Computed values

With ωB97M-V//ωB97X-D3(BJ), we obtain for the gas-phase dissociation MoMe6⁻ → MoMe5⁻ + CH3 (remark: not checked against measurements) a 0 K dissociation energy of 1.62 eV.

With ωB97M-V//ωB97X-D3(BJ), we obtain for loss of H⁺ from gas-phase TeH(SiH₃)⁺ leaving neutral Te(SiH₃) (remark: not checked against measurements) a 0 K dissociation energy of 7.65 eV.

With ωB97M-V//ωB97X-D3(BJ), we obtain for the gas-phase dissociation SnCl2(NCMe)⁺ → SnCl2 + MeCN⁺ (NCMe: acetonitrile) (remark: not checked against measurements) a 0 K dissociation energy of 3.99 eV.

With ωB97M-V//ωB97X-D3(BJ), we obtain for loss of H⁺ from gas-phase HOCH₂CH₂OH⁺ leaving neutral HOCHCH₂OH (parent molecule: ethylene glycol) (remark: not checked against measurements) a 0 K dissociation energy of 7.91 eV.

Calculations on the gas-phase dissociation GaMe2(OtBu)⁺ → GaMe(OtBu)⁺ + CH3 with ωB97M-V//ωB97X-D3(BJ) (remark: not checked against measurements) yield a 0 K dissociation energy of 0.92 eV.

Calculations on the gas-phase dissociation RuH2(CO)⁺ (rearranged) → RuH2 + CO⁺ with ωB97M-V//ωB97X-D3(BJ) (remark: not checked against measurements; a ground state's spin is unsure) yield a 0 K dissociation energy of 8.46 eV.

With ωB97M-V//ωB97X-D3(BJ), we obtain for loss of OH⁺ from gaseous SnCl₂(OH)⁺ to leave neutral SnCl₂ (remark: not checked against measurements) a 0 K dissociation energy of 6.33 eV.

With ωB97M-V//ωB97X-D3(BJ), we obtain for the gas-phase dissociation As(tBu)⁻ → As⁻ + tBu (remark: not checked against measurements) a 0 K dissociation energy of 2.18 eV.

With ωB97M-V//ωB97X-D3(BJ), we obtain for the gas-phase dissociation ZrCp2Me⁻ → ZrCp2 + CH3⁻ (remark: not checked against measurements; a ground state's spin is unsure) a 0 K dissociation energy of 3.08 eV.

Calculations on Cl loss from AgCl(N₂)⁺ to give Ag(N₂)⁺ in the gas phase with ωB97M-V//ωB97X-D3(BJ) (remark: not checked against measurements) yield a 0 K dissociation energy of 0.79 eV.

Calculations on the gas-phase dissociation Zr(SH)⁻ (rearranged) → Zr⁻ + SH with ωB97M-V//ωB97X-D3(BJ) (remark: not checked against measurements; spin-contaminated; an atom's spin-orbit lowering may be too small) yield a 0 K dissociation energy of 5.79 eV.

Calculations on the gas-phase reaction Ge(SH)₄⁻ → Ge(SH)₃⁻ + SH with ωB97M-V//ωB97X-D3(BJ) (remark: not checked against measurements) yield a 0 K dissociation energy of 1.24 eV.

With ωB97M-V//ωB97X-D3(BJ), we obtain for the gas-phase dissociation MoO(NMe2)2⁻ → Mo(NMe2)2 + O⁻ (remark: not checked against measurements) a 0 K dissociation energy of 5.98 eV.

Calculations on the gas-phase fragmentation of the loose ion–neutral complex CHCl₃⁻ to Cl⁻ + CHCl₂ with ωB97M-V//ωB97X-D3(BJ) (remark: not checked against measurements) yield a 0 K dissociation energy of 0.56 eV.

Calculations on the gas-phase dissociation BBr3(NCMe)⁻ → BBr2(NCMe) + Br⁻ (NCMe: acetonitrile) with ωB97M-V//ωB97X-D3(BJ) (remark: not checked against measurements) yield a 0 K dissociation energy of 1.12 eV.

Calculations on the gas-phase dissociation BMe2(OAc)⁺ → BMe2⁺ + OAc with ωB97M-V//ωB97X-D3(BJ) (remark: not checked against measurements) yield a 0 K dissociation energy of 2.26 eV.